Calculated properties

Within r2SCANh, monoclinic Cd₂Zn₄S₂Te₃Se [Cm, no. 8] (remark: doubtful: it includes the strain energy of another functional's geometry) is found to have an energy of mixing from CdZn2STe2 and CdZn2SSe2 in the P3m1 structure of 5.819 meV/atom.